## Si(001)-(2×1):H surface, apart from the reacting sites, reaction Cl* + H* → HCl(g) (recombinative desorption) at the two atoms of one dimer (Si-Cl and Sn-H), slab model with a 2.36 nm² lateral cell
transition-state theory on rev-vdW-DF2//r²SCAN+rVV10 results
remark: r2SCAN+rVV10 missed its lab check on barriers; the products lie above the transition state
log10(k/s⁻¹) at 400 °C: 0.1
log10(k/s⁻¹) at 600 °C: 3.1
log10(k/s⁻¹) at 800 °C: 5.0
log10(k/s⁻¹) at 1000 °C: 6.3

## the reaction MoO2Br2* → MoOBr2* + O* on Mo(110) precovered with 7.1 NH per nm², 1.12 nm² cell
harmonic transition-state theory on optB88-vdW//rev-vdW-DF2 results
remark: the same calculation in rev-vdW-DF2 missed its lab check on clean surfaces' barriers; the layer has a lower arrangement that the search missed; the layer rearranges into a higher form than its reference, and a lower one may exist; the search may have missed a lower arrangement of the layer; may be too fast, as any rise to the separated fragments isn't counted
base-10 logarithm of the reaction probability per incident gas molecule at 300 °C, if not blocked by the layer: 0.0

## a-InGaZnO (In:Ga:Zn = 2:3:1), Ga atom (neighbours O at 1.83, 1.85 and 1.93 Å; nearest metal Ga at 2.89 Å; 1.81 Å from the defect) with the most spin in its sphere at an O vacancy holding one H (charge 0; as H on metal; the missing O was bonded to 1 In and 2 Ga; nearest metals Ga at 1.8 Å, Ga at 1.9 Å, In at 2.2 Å, Ga at 3.5 Å and Ga at 3.8 Å)
HSE06 on r²SCAN geometries results
remark: a learned potential made the glass; this form is never the stable one in HSE06
local s spin magnetization inside the PAW sphere: 0.078 electrons
p-projected spin density integrated over the atomic PAW sphere: 0.091 electrons
on-site d spin population (PAW sphere): 0.011 electrons

## a-In-Zn-O (cation ratio In:Zn = 1:1), O atom (bonded to 2 In and 2 Zn; 2.86 Å from the defect) at an O vacancy holding one H (charge +1; as H on metal; the missing O was bonded to 2 In and 1 Zn; nearest metals Zn at 1.9 Å, In at 1.9 Å, In at 2.1 Å, Zn at 3.4 Å and Zn at 3.5 Å)
LAK on r²SCAN geometries results
remark: such values missed their lab check; a learned potential made the glass
C_Q(¹⁷O): -2.51 MHz

## gaseous LuI⁺, doublet, cation of: lutetium monoiodide
ωB97X-D3(BJ) results
q_Hirshfeld(Lu): 1.01 e
q_Hirshfeld(I): -0.01 e
net Hirshfeld spin population at the Lu site: 0.94
net Hirshfeld spin population at the I site: 0.06

## clean RuAl(110) surface, C atom (bonded to 3 C and Ru; one of 2 alike) of intact adsorbed tricarbonyl(2,3-dimethylbutadiene)ruthenium, areal coverage of 1.00 per square nanometer
PBEsol ΔSCF on r²SCAN+rVV10 geometries results
remark: its lab check passed, but had no case like this; at best metastable, as a reacted form is lower; a charge-transfer final state, so the main line may lie higher
binding energy of the C 1s photoemission line (zero at the Fermi level, calibrated using one measured line): 284.77 eV

## hydrogen-passivated Si(100)-2×1 surface with one hydrogen atom on each dimer atom, etch step (*Si)SiBr3 → *SiBr + SiBr2(g) (SiBr2 leaving; once the site has reacted with 2 HBr), simulation box with 1.18 nm² in-plane area
r²SCAN+rVV10 results
remark: its k-points omit Γ, so the gap may be too wide; may include the relief of strain in an etched pit
E_HOMO of the reacted slab (E_vac = 0, any gas product removed): -5.41 eV
E_LUMO of the reacted slab (E_vac = 0, any gas product removed): -3.56 eV

## amorphous Si4O5N2, reaction Si-N + H2O → Si-OH + H-N of one molecule with one Si-N bond, at one 1.73 Å bond picked as typical, with the attacked Si bonded to 2 O and 2 N, and the leaving N to 3 Si at angles of 131° and 131° to the bond
PBE0-D3(BJ) on r²SCAN+rVV10 geometries results
remark: barely checked against measurements; a learned potential made the glass; probably about 0.2 eV too low, to judge by coupled cluster on molecules; the attacked bond doesn't fully break; a higher saddle may lie on the way
transition-state energy relative to the gas-phase molecule and pristine glass: 1.41 eV
reaction barrier measured from the molecule's most stable state beside the bond: 2.01 eV

## bixbyite In2O3 in Ia-3, C on O's site next to Zn on In's site, charge +3, C1 symmetry, atom: the defect's C, with 2 O and 1 Zn as neighbours
r2SCAN results
on-site IFC along the stiffest principal axis (rest of the lattice fixed): 55.5 eV/Å²
second-largest eigenvalue of the single-atom Hessian (all other atoms frozen): 49.6 eV/Å²
smallest eigenvalue of the on-site force-constant matrix with all other atoms held fixed: 5.60 eV/Å²

## InP (indium(III) phosphide) in F4̄3m, under (111)[11̄0] shear, all other stress components relaxed
RPBE results
true (Cauchy) shear stress when sheared by 36.8%: 4.88 GPa
true (Cauchy) shear stress when sheared by 38.5%: 4.67 GPa

## an O vacancy holding one H in amorphous In-Ga-Zn oxide (In:Ga:Zn = 5:1:3)
DD-PBE0 results
remark: a learned potential made the glass; not checked against measurements; leaves out levels buried in the valence band; some of its traps are shallow in r2SCAN, and may ionise in a larger cell
SD over sites of the filled KS defect level, q = -1: 0.26 eV

## gas-phase ligand exchange ZnCl2 + SiH3N(CH3)2 → Zn(N(CH3)2)Cl + SiH3Cl
collision-limit rate theory on ωB97M-V//ωB97X-D3(BJ) results
remark: not checked against measurements; no saddle was found, and the real rate may be far lower
base-10 logarithm of an upper bound on the probability of reaction per collision (100 °C, high-pressure limit): -10.1
base-10 logarithm of an upper bound on the probability of reaction per collision (200 °C, high-pressure limit): -7.9
base-10 logarithm of an upper bound on the probability of reaction per collision (300 °C, high-pressure limit): -6.5
base-10 logarithm of an upper bound on the probability of reaction per collision (400 °C, high-pressure limit): -5.5

## gaseous Hf(NCO)3, name: tris(isocyanato)hafnium
ωB97M-V//ωB97X-D3(BJ) results
Hf 5d character of the vertically ionized orbital: 59 %
Hf 6s character of the vertically ionized orbital: 34 %
share of the vertical-ionization hole orbital not accounted for by the isolated atoms' occupied shells: 7 %
RMS radius of the vertically ionized orbital: 1.6 Å

## Si dangling bond (backed by three O) near the interface of SiO2 on Si(001) under 1.5% biaxial compression, d = 3.3 Å into a-SiO₂ from interface 2, E_F − E_V(Si) = 0, H₂-molecule chemical potential
HISS results
remark: one site in one model; not checked against measurements
defect formation energy from the H-passivated site, charge state +1: 1.87 eV
defect formation energy from the H-passivated site, charge state 0: 2.06 eV
defect formation energy from the H-passivated site, charge state -1: 3.86 eV

## third transition state in the aqueous oxidation of the Si-As bond of SiH2(OH)-AsH2 (a cluster model of arsenic-doped silicon) by peracetic acid, 3 further explicit waters, etchant at 1 mol/L, multistep oxidation; at this point: Si-As breaks
ωB97M-V/SMD//B3LYP-D4 results
WBI(Si–As_leaving): 0.49
IAO net charge q(Si) of the central atom: 1.17 e
IAO charge on the leaving As: 0.77 e

## oxygen vacancy in a stack of (001)-oriented monoclinic HfO₂ between two TaN(001) electrodes, 4.4 angstrom from the electrode's outer atomic plane at interface no. 1, inside monoclinic HfO₂, bonding partners 3 Hf, 7.5×10¹³ per square centimetre
HSE06 results
remark: one site in one model; only its sign was checked against measurements
change in the barrier to electrons at the gate electrode (positive when the effective work function goes up): -0.01 eV